r2SCAN predicts that Ag3Al4 (space group R3m) has a formation energy of -0.01 eV/atom.

r2SCAN predicts that La8Ga2Al (space group C2/m) has a formation energy of -0.28 eV/atom.

r2SCAN gives V4W2Zn3C3 (space group C2/c) a formation energy of -0.28 eV/atom.

r2SCAN+rVV10 predicts that K4CdBr6 (space group R-3c) has a formation energy of -1.74 eV/atom.

r2SCAN gives TiTaCrRh (space group F-43m) a formation energy of -0.33 eV/atom.

r2SCAN predicts that VRhGe (space group P4/nmm) has a formation energy of -0.49 eV/atom.

r2SCAN predicts that Ba3Pd7Cu2 (space group R-3m) has a formation energy of -0.52 eV/atom.

r2SCAN+U+rVV10 gives Cs2LiMoBr6 (space group Fm-3m) a formation energy of -1.58 eV/atom.

r2SCAN+U gives Rb3V2F7 (space group I4/mmm) a formation energy of -3.05 eV/atom.

r2SCAN predicts that MgZrNi2Sb2 (space group I-42d) has a formation energy of -0.69 eV/atom.

r2SCAN+rVV10 gives Co2TaTe3 (space group P2_1/m) a formation energy of -0.24 eV/atom.

r2SCAN gives Hf3Ru3GeAs2 (space group P-62m) a formation energy of -0.86 eV/atom.

r2SCAN gives ZrMoFe4 (space group F-43m) a formation energy of 0.02 eV/atom.

r2SCAN+rVV10 predicts that RbK2In3Br6 (space group C2/m) has a formation energy of -1.31 eV/atom.

r2SCAN gives CaYCuSeS2 (space group Cmcm) a formation energy of -1.83 eV/atom.

r2SCAN+rVV10 predicts that K2Zn2CrSe4 (space group C2/m) has a formation energy of -1.03 eV/atom.

r2SCAN predicts that Cs2RbAmF6 (space group R-3m) has a formation energy of -3.34 eV/atom.

r2SCAN+rVV10 gives SrBi2Se4 (space group R-3m) a formation energy of -0.96 eV/atom.

r2SCAN predicts that Al2GeO5 (space group Cmcm) has a formation energy of -2.70 eV/atom.

r2SCAN gives MoCrNi6 (space group Fmmm) a formation energy of 0.04 eV/atom.

r2SCAN predicts that La2RhIr (space group P2_1/m) has a formation energy of -0.76 eV/atom.

r2SCAN predicts that Sc2CoAs2 (space group P6_3/mmc) has a formation energy of -1.13 eV/atom.

r2SCAN+U gives Cs2CuPdO4 (space group Amm2) a formation energy of -1.03 eV/atom.

r2SCAN gives CoRuP (space group P4/nmm) a formation energy of -0.46 eV/atom.

r2SCAN+rVV10 predicts that Tl3AsPo3 (space group R3m) has a formation energy of -0.12 eV/atom.

r2SCAN predicts that CuFeIrS4 (space group Imma) has a formation energy of -0.47 eV/atom.

r2SCAN predicts that Y3NiPt2 (space group P2_1/m) has a formation energy of -1.03 eV/atom.

r2SCAN+U gives K3PuI6 (space group P2_1/c) a formation energy of -1.63 eV/atom.

r2SCAN gives Pd3Cu7 (space group C2/m) a formation energy of -0.10 eV/atom.

r2SCAN gives Ba2Ca3Al5Sn (space group P-6m2) a formation energy of -0.45 eV/atom.

r2SCAN gives NiPd6Al2 (space group Fmmm) a formation energy of -0.57 eV/atom.

r2SCAN+rVV10 gives Cs2HgU2Te6 (space group C2/m) a formation energy of -0.92 eV/atom.